DFT results

| Crystal | Symmetry | Functional | Result |
|---|---|---|---|
| Er2Mo3Si4 | P21/c, monoclinic | r2SCAN meta-GGA | C46 3.1 GPa |
| CeAg2UO2Se2 | P4mm | r2SCAN meta-GGA | closest U–O contact distance 2.34 Å; closest Ce–O contact distance 2.39 Å; closest Ag–Se contact distance 2.79 Å |